First-principles data

the first intermediate in the aqueous cleavage of the Ge-O bond of Ge(OH)3-OSiH3 (a cluster model of SiGe's oxide) by H3PO4 (2 further explicit waters, etchant at 1 mol/L, associative path; at this point: adduct) was studied in B3LYP-D4/C-PCM, where its Ge-O distance (bond to the leaving group) equals 1.835 Å.

the third intermediate in the aqueous cleavage of the Ge-O bond of GeF3-OSi(OH)3 (a cluster model of a silicate of Ge) by H2O2 (keeping its O-O bond) (3 further explicit waters, etchant at 1 mol/L, associative path; at this point: adduct) was studied in B3LYP-D4/C-PCM, where its Ge-O distance (bond to the leaving group) equals 2.053 Å.

the second intermediate in the aqueous cleavage of the Ge-O bond of Ge(OH)3-OSiH3 (a cluster model of SiGe's oxide) by water (6 further explicit waters, in pure water, associative path; at this point: adduct) was studied in B3LYP-D4/C-PCM, where its Ge-O distance (bond to the leaving group) equals 1.896 Å.

Within B3LYP-D4/C-PCM, the first intermediate on the reaction path for Ge–O cleavage by HF2⁻(aq) in GeO2 modeled as the Ge(OGeH3)2(OH)-OGeH3 cluster (3 further explicit waters, etchant at 1 mol/L, associative path; at this point: adduct) is found to have a Ge-O distance (bond to the leaving group) of 1.899 Å, a Ge-F distance (new bond) of 1.913 Å and an angle between the new bond and the bond to the leaving group of 177 degrees.

the second saddle point along the reaction coordinate for Ge–O cleavage by HF2⁻ in water (GeO modeled as a Ge(OH)-OGeOH cluster) (3 further explicit waters, etchant at 1 mol/L, associative path; at this point: H transfer) was studied in B3LYP-D4/C-PCM, where its Ge-O distance (bond to the leaving group) equals 1.988 Å and its magnitude of the imaginary frequency equals 703 cm-1.

Within B3LYP-D4/C-PCM, the second intermediate in the aqueous cleavage of the Ge-O bond of GeF3-OSi(OH)3 (a cluster model of a silicate of Ge) by HF (3 further explicit waters, etchant at 1 mol/L, associative path; at this point: adduct) is found to have a Ge-O distance (bond to the leaving group) of 1.832 Å.